DFT results

With r2SCAN+rVV10, we obtain for a single Ru adatom on Ru(0001) with a quarter monolayer of O (remark: this method missed its lab check on metal adatoms; the slab's magnetism may be an artefact; the added element's arrangement is assumed; one such structure, met by chance) an adsorption energy from the free atom, once it has entered or rearranged the surface of -4.480 eV.